Computed values

## (100)-oriented aluminum with 12.6 × 10¹⁴ chlorine atoms/cm² added to its bare surface, recoil ejection of AlCl from the surface, kick along the outward normal to the group fragment of 1 Al and 1 Cl as a whole with ligands that it shared with its neighbours, which has 4 Al-Al and 1 Cl-Al bonds to the surface and whose Al lies 3.74 Å below the highest atom, 1.27 nm² cell at 0 K, one trajectory after a recoil of 5.922 eV
r²SCAN molecular dynamics results
ΔE_pot at 13.66 fs: 0.85 eV
ΔE_pot at 27.33 fs: 1.80 eV
ΔE_pot at 40.22 fs: 2.29 eV
ΔE_pot at 59.1 fs: 2.63 eV
ΔE_pot at 74.43 fs: 2.74 eV
ΔE_pot at 94.52 fs: 2.88 eV

## the gas-phase protolysis W(CH3O)2Br3 + CH3OH → W(CH3O)3Br2 + HBr
r²SCAN-D4//ωB97X-D3(BJ) results
remark: the same calculation in ωB97M-V missed its lab check on transition metals' reaction enthalpies; strong spin-orbit coupling is left out
H(products) − H(reactants) at 298 K: 10.8 kJ mol⁻¹